Simulation summary

## orthorhombic CaN₂Si in Pbca
HSEsol results
theoretical band gap: 4.78 eV
lab value: optical gap = 4.16 eV (orthorhombic, approximate value, diffuse reflection spectrum)

## orthorhombic I₃PbTl in Cmcm, on the r2SCAN+rVV10 structure
HSE06 with spin-orbit coupling results
theoretical band gap: 1.97 eV
lab value: band gap = 2.3 eV